{"compound": "SiMe3(NMe2) adsorbed on bare C54-TiSi2(001)", "system": "coverage 0.64 per nm², intact", "method": "r²SCAN+rVV10", "remark": "the thin slab distorts; the surface is metastable, as it has a lower form; a bond of the surface opens", "surface preparation energy (distortion to the adsorption geometry) [eV]": 0.31, "energy cost of distorting the adsorbate from its free geometry to its adsorbed geometry [eV]": 0.38, "interaction energy between the distorted adsorbate and distorted surface [eV]": -1.82, "nonlocal dispersion contribution to the adsorption energy [eV]": -0.52}
{"compound": "MeSO3H adsorbed on Si(100)-(2×1), with one H on each dimer atom", "system": "0.85 intact molecules per nm²", "method": "r²SCAN+rVV10", "surface preparation energy (distortion to the adsorption geometry) [eV]": 0.02, "energy cost of distorting the adsorbate from its free geometry to its adsorbed geometry [eV]": 0.01, "interaction energy between the distorted adsorbate and distorted surface [eV]": -0.45, "nonlocal dispersion contribution to the adsorption energy [eV]": -0.24}
{"compound": "atomic H adsorbed on a free sheet of graphene", "system": "adsorbate density 0.77 nm^-2", "method": "r²SCAN+rVV10", "surface preparation energy (distortion to the adsorption geometry) [eV]": 1.04, "interaction energy between the distorted adsorbate and distorted surface [eV]": -1.90, "nonlocal dispersion contribution to the adsorption energy [eV]": -0.02, "ZPE change on adsorption [eV]": 0.30, "highest harmonic wavenumber of the adsorbate [1/cm]": 2628}
{"compound": "Hf(OtBu)4 adsorbed on TiN(111), with a full layer of NH in the places of the next N", "system": "0.68 intact molecules per nm²", "method": "r²SCAN+rVV10", "remark": "an idealized termination", "surface preparation energy (distortion to the adsorption geometry) [eV]": 0.04, "energy cost of distorting the adsorbate from its free geometry to its adsorbed geometry [eV]": 0.06, "interaction energy between the distorted adsorbate and distorted surface [eV]": -1.13, "nonlocal dispersion contribution to the adsorption energy [eV]": -0.93}
{"compound": "CH₂F₂ bound to hydroxylated α-Al₂O₃(0001), areal density of bridging OH 15.3/nm²", "system": "0.73 intact molecules per nm²", "method": "r²SCAN+rVV10", "surface preparation energy (distortion to the adsorption geometry) [eV]": 0.05, "energy cost of distorting the adsorbate from its free geometry to its adsorbed geometry [eV]": 0.01, "interaction energy between the distorted adsorbate and distorted surface [eV]": -0.44, "nonlocal dispersion contribution to the adsorption energy [eV]": -0.15, "ZPE change on adsorption [eV]": 0.03, "highest harmonic wavenumber of the adsorbate [1/cm]": 3141}
{"compound": "TaCl₅ on the (0001) face of β-Si₃N₄ with surface densities of 6.0 nm⁻² F and 6.0 nm⁻² NH", "system": "0.67 intact molecules per nm²", "method": "r²SCAN+rVV10", "surface preparation energy (distortion to the adsorption geometry) [eV]": 0.07, "energy cost of distorting the adsorbate from its free geometry to its adsorbed geometry [eV]": 0.23, "interaction energy between the distorted adsorbate and distorted surface [eV]": -1.06, "nonlocal dispersion contribution to the adsorption energy [eV]": -0.47, "ZPE change on adsorption [eV]": 0.02, "highest harmonic wavenumber of the adsorbate [1/cm]": 420}
{"compound": "phenol adsorbed on bare RuAl(110)", "system": "1.00 intact molecules per nm²", "method": "r²SCAN+rVV10", "surface preparation energy (distortion to the adsorption geometry) [eV]": 0.37, "energy cost of distorting the adsorbate from its free geometry to its adsorbed geometry [eV]": 1.16, "interaction energy between the distorted adsorbate and distorted surface [eV]": -3.42, "nonlocal dispersion contribution to the adsorption energy [eV]": -0.67}
{"compound": "MoO2Cl2 adsorbed on a free monolayer of WSe2", "system": "coverage 0.66 per nm², intact", "method": "r²SCAN+rVV10", "surface preparation energy (distortion to the adsorption geometry) [eV]": 0.00, "energy cost of distorting the adsorbate from its free geometry to its adsorbed geometry [eV]": 0.01, "interaction energy between the distorted adsorbate and distorted surface [eV]": -0.44, "nonlocal dispersion contribution to the adsorption energy [eV]": -0.31, "ZPE change on adsorption [eV]": 0.01, "highest harmonic wavenumber of the adsorbate [1/cm]": 1030}
{"compound": "N₂O adsorbed on OH-terminated amorphous SiO₂ (4.1 OH nm⁻²)", "system": "0.69 intact molecules per nm²", "method": "r²SCAN+rVV10", "remark": "one small patch, and a learned potential made the glass; the surface is metastable, as it has a lower form", "surface preparation energy (distortion to the adsorption geometry) [eV]": 0.01, "energy cost of distorting the adsorbate from its free geometry to its adsorbed geometry [eV]": 0.00, "interaction energy between the distorted adsorbate and distorted surface [eV]": -0.40, "nonlocal dispersion contribution to the adsorption energy [eV]": -0.15, "ZPE change on adsorption [eV]": 0.02, "highest harmonic wavenumber of the adsorbate [1/cm]": 2371}
{"compound": "EtSH adsorbed on bare Ru(0001)", "system": "coverage 0.99 per nm², intact", "method": "r²SCAN+rVV10", "remark": "at best metastable, as a reacted form is lower in r2SCAN+rVV10", "surface preparation energy (distortion to the adsorption geometry) [eV]": 0.11, "energy cost of distorting the adsorbate from its free geometry to its adsorbed geometry [eV]": 0.03, "interaction energy between the distorted adsorbate and distorted surface [eV]": -2.08, "nonlocal dispersion contribution to the adsorption energy [eV]": -0.43}
{"compound": "adsorbed TaF₅ on clean anatase-TiO₂(101)", "system": "0.86 intact molecules per nm²", "method": "r²SCAN+rVV10", "surface preparation energy (distortion to the adsorption geometry) [eV]": 1.42, "energy cost of distorting the adsorbate from its free geometry to its adsorbed geometry [eV]": 1.54, "interaction energy between the distorted adsorbate and distorted surface [eV]": -5.24, "nonlocal dispersion contribution to the adsorption energy [eV]": -0.39, "ZPE change on adsorption [eV]": 0.02, "highest harmonic wavenumber of the adsorbate [1/cm]": 742}
{"compound": "Si(OEt)4 adsorbed on bare bixbyite Y2O3(111)", "system": "0.52 intact molecules per nm²", "method": "r²SCAN+rVV10", "surface preparation energy (distortion to the adsorption geometry) [eV]": 0.71, "energy cost of distorting the adsorbate from its free geometry to its adsorbed geometry [eV]": 3.72, "interaction energy between the distorted adsorbate and distorted surface [eV]": -7.43, "nonlocal dispersion contribution to the adsorption energy [eV]": -0.85}
{"compound": "DEZn adsorbed on clean Cu(100)", "system": "0.99 intact molecules per nm²", "method": "r²SCAN+rVV10", "surface preparation energy (distortion to the adsorption geometry) [eV]": 0.09, "energy cost of distorting the adsorbate from its free geometry to its adsorbed geometry [eV]": 0.59, "interaction energy between the distorted adsorbate and distorted surface [eV]": -2.24, "nonlocal dispersion contribution to the adsorption energy [eV]": -0.56}
{"compound": "TaCl₅ on (2×1) Si₀.₅Ge₀.₅(100) with the dimer dangling bonds saturated by hydrogen, one H per dimer atom", "system": "0.82 intact molecules per nm²", "method": "r²SCAN+rVV10", "remark": "one random arrangement of the alloy", "surface preparation energy (distortion to the adsorption geometry) [eV]": 0.10, "energy cost of distorting the adsorbate from its free geometry to its adsorbed geometry [eV]": 0.21, "interaction energy between the distorted adsorbate and distorted surface [eV]": -1.12, "nonlocal dispersion contribution to the adsorption energy [eV]": -0.44, "ZPE change on adsorption [eV]": 0.01, "highest harmonic wavenumber of the adsorbate [1/cm]": 400}
{"compound": "GeH₄ adsorbed on hydroxylated monoclinic HfO₂(1̄11) with 2.3 × 10¹⁴ terminal and 2.3 × 10¹⁴ bridging OH per cm²", "system": "0.76 intact molecules per nm²", "method": "r²SCAN+rVV10", "surface preparation energy (distortion to the adsorption geometry) [eV]": 0.02, "energy cost of distorting the adsorbate from its free geometry to its adsorbed geometry [eV]": 0.01, "interaction energy between the distorted adsorbate and distorted surface [eV]": -0.50, "nonlocal dispersion contribution to the adsorption energy [eV]": -0.21, "ZPE change on adsorption [eV]": 0.06, "highest harmonic wavenumber of the adsorbate [1/cm]": 2177}
{"compound": "O3 adsorbed on bare MgO(100)", "system": "coverage 0.71 per nm², intact", "method": "r²SCAN+rVV10", "remark": "the gap nearly closes, so it's sensitive to the cell and method", "surface preparation energy (distortion to the adsorption geometry) [eV]": 0.08, "energy cost of distorting the adsorbate from its free geometry to its adsorbed geometry [eV]": 0.05, "interaction energy between the distorted adsorbate and distorted surface [eV]": -1.05, "nonlocal dispersion contribution to the adsorption energy [eV]": -0.16, "ZPE change on adsorption [eV]": 0.04, "highest harmonic wavenumber of the adsorbate [1/cm]": 1112}
{"compound": "BuSH adsorbed on a free monolayer of MoS2", "system": "0.72 intact molecules per nm²", "method": "r²SCAN+rVV10", "surface preparation energy (distortion to the adsorption geometry) [eV]": 0.00, "energy cost of distorting the adsorbate from its free geometry to its adsorbed geometry [eV]": 0.01, "interaction energy between the distorted adsorbate and distorted surface [eV]": -0.49, "nonlocal dispersion contribution to the adsorption energy [eV]": -0.35}
{"compound": "NH₂ adsorbed on freestanding monolayer h-BN", "system": "0.74 intact molecules per nm²", "method": "r²SCAN+rVV10", "surface preparation energy (distortion to the adsorption geometry) [eV]": 0.00, "energy cost of distorting the adsorbate from its free geometry to its adsorbed geometry [eV]": 0.00, "interaction energy between the distorted adsorbate and distorted surface [eV]": -0.16, "nonlocal dispersion contribution to the adsorption energy [eV]": -0.08, "ZPE change on adsorption [eV]": 0.05, "highest harmonic wavenumber of the adsorbate [1/cm]": 3446}
{"compound": "HCOOH on clean Ta-terminated θ-TaN(0001)", "system": "1.12 intact molecules per nm²", "method": "r²SCAN+rVV10", "remark": "the surface is metastable, as it has a lower form; at best metastable, as a reacted form is lower in r2SCAN+rVV10", "surface preparation energy (distortion to the adsorption geometry) [eV]": 0.16, "energy cost of distorting the adsorbate from its free geometry to its adsorbed geometry [eV]": 4.03, "interaction energy between the distorted adsorbate and distorted surface [eV]": -6.96, "nonlocal dispersion contribution to the adsorption energy [eV]": -0.33, "ZPE change on adsorption [eV]": 0.00, "highest harmonic wavenumber of the adsorbate [1/cm]": 3613}
{"compound": "NH3 adsorbed on fluorinated bixbyite In2O3(111), with 3.4 bridging F per nm²", "system": "coverage 0.56 per nm², intact", "method": "r²SCAN+rVV10", "surface preparation energy (distortion to the adsorption geometry) [eV]": 0.19, "energy cost of distorting the adsorbate from its free geometry to its adsorbed geometry [eV]": 0.02, "interaction energy between the distorted adsorbate and distorted surface [eV]": -1.55, "nonlocal dispersion contribution to the adsorption energy [eV]": -0.14, "ZPE change on adsorption [eV]": 0.12, "highest harmonic wavenumber of the adsorbate [1/cm]": 3586}
{"compound": "CF₂(ads) on surface-fluorinated monoclinic-phase ZrO₂(1̄11) with 18.0 F per 100 Å²", "system": "0.75 intact molecules per nm²", "method": "r²SCAN+rVV10", "remark": "the surface is metastable, as it has a lower form", "surface preparation energy (distortion to the adsorption geometry) [eV]": 0.29, "energy cost of distorting the adsorbate from its free geometry to its adsorbed geometry [eV]": 0.06, "interaction energy between the distorted adsorbate and distorted surface [eV]": -1.33, "nonlocal dispersion contribution to the adsorption energy [eV]": -0.23, "ZPE change on adsorption [eV]": 0.09, "highest harmonic wavenumber of the adsorbate [1/cm]": 1322}
{"compound": "Ti(NMe2)4 adsorbed on bare W(110)", "system": "0.88 intact molecules per nm²", "method": "r²SCAN+rVV10", "remark": "at best metastable, as a reacted form is lower in r2SCAN+rVV10", "surface preparation energy (distortion to the adsorption geometry) [eV]": 0.49, "energy cost of distorting the adsorbate from its free geometry to its adsorbed geometry [eV]": 1.99, "interaction energy between the distorted adsorbate and distorted surface [eV]": -6.29, "nonlocal dispersion contribution to the adsorption energy [eV]": -1.39}
{"compound": "clean GaSb(110) with adsorbed SiCl₄", "system": "0.63 intact molecules per nm²", "method": "r²SCAN+rVV10", "surface preparation energy (distortion to the adsorption geometry) [eV]": 0.01, "energy cost of distorting the adsorbate from its free geometry to its adsorbed geometry [eV]": 0.01, "interaction energy between the distorted adsorbate and distorted surface [eV]": -0.45, "nonlocal dispersion contribution to the adsorption energy [eV]": -0.31, "ZPE change on adsorption [eV]": 0.01, "highest harmonic wavenumber of the adsorbate [1/cm]": 617}